DFT results

When a Ga atom (neighbours O at 1.86, 1.93, 1.94 and 2.10 Å; H at 1.74 Å; nearest metal Zn at 3.14 Å; 1.74 Å from the defect) at interstitial H (charge -1; as H on metal; nearest metals Ga at 1.7 Å, Zn at 1.8 Å, Zn at 2.1 Å, Zn at 3.3 Å and Ga at 3.7 Å) in low-density amorphous structure of InGaZnO4 at 5.53 grams per cubic centimetre is calculated with HSE06 ΔSCF on r²SCAN geometries (remark: not checked against measurements; a learned potential made the glass; usually not the lowest form at this charge; includes a lasting rearrangement of the glass; without the cell's charged background, about 0.2 eV higher per unit of positive charge), the EB(Ga 2p) − ⟨EB(Ga 2p, defect-free film)⟩ is -0.23 eV.